Simulation summary

cubic Laves phase titanium diberyllide / DFT (r2SCAN) / density: 3.29 g/cm³ / energy above competing phases: -38 meV/atom / cohesive energy: 4.35 eV/atom / states at Fermi level: 0.34 per eV per atom; vs expt.: density = 3.23 g/cm³
monoclinic Ge2P2S6 in Pc, #7 / r2SCAN+rVV10 / density: 2.91 g/cm³ / energy above competing phases: 19 meV/atom / cohesive energy: 3.66 eV/atom
Mg4In5 in I4/mmm / DFT (r2SCAN) / density: 5.30 g/cm³ / energy above competing phases: 35 meV/atom / cohesive energy: 2.18 eV/atom / states at Fermi level: 0.38 per eV per atom
tetragonal CsNi2Te2 in I4/mmm, #139 / r2SCAN+rVV10 / density: 6.49 g/cm³ / energy above competing phases: 42 meV/atom / cohesive energy: 3.60 eV/atom / states at Fermi level: 0.33 per eV per atom
PtSeS in R3m / r2SCAN+rVV10 / density: 8.01 g/cm³ / energy above competing phases: 22 meV/atom / cohesive energy: 4.39 eV/atom
HgI2 in P-3m1 / r2SCAN+D4 / density: 6.80 g/cm³ / energy above competing phases: 50 meV/atom; vs expt.: HgI2 (α (red, tetragonal), P42/nmc): density = 6.3 g/cm³
cubic Hg3S2F2 in I2_13, #199 / DFT (r2SCAN) / density: 8.54 g/cm³ / energy above competing phases: -52 meV/atom / cohesive energy: 2.19 eV/atom; vs expt.: density = 8.68 g/cm³ (powder, X-ray density)
Cs4AgGaTe4 in I222 / DFT (r2SCAN) / density: 4.54 g/cm³ / energy above competing phases: -2 meV/atom / cohesive energy: 2.77 eV/atom
orthorhombic AgAuS in Fddd, #70 / DFT (r2SCAN) / density: 8.84 g/cm³ / energy above competing phases: 23 meV/atom / cohesive energy: 3.19 eV/atom; vs expt.: AgAuS (petrovskaite): density = 9.44 g/cm³ (X-ray density)
hexagonal YPd3Pt2 in P6/mmm, #191 / DFT (PBE) / density: 12.12 g/cm³ / energy above competing phases: 64 meV/atom / cohesive energy: 4.97 eV/atom / states at Fermi level: 0.86 per eV per atom
tetragonal Li2PbSiO4 in I-42m, #121 / DFT (r2SCAN) / density: 5.67 g/cm³ / energy above competing phases: 40 meV/atom / cohesive energy: 5.07 eV/atom
orthorhombic Sr2NbO3N in Imm2, #44 / r2SCAN+rVV10 / density: 5.29 g/cm³ / cohesive energy: 6.15 eV/atom